Cu1 Ti1 Zn1 in P4mm; DFT-PBEsol; single-crystal elastic constant C33: 161.6 GPa; single-crystal elastic constant C44: 92.61 GPa; polarization-averaged intraband plasma energy: 5.628 eV; bare in-plane plasma frequency ωp,ab: 6.118 eV; ħω_p,c: 4.491 eV; directionally averaged resistivity–mean free path product: 7.189 10⁻¹⁶ Ω m²
As2 B3 P2 Sb1 in P3m1; GFN1-xTB (tight binding); single-crystal elastic constant C33: 310.6 GPa; single-crystal elastic constant C44: 41.31 GPa; ν (Hill average): 0.275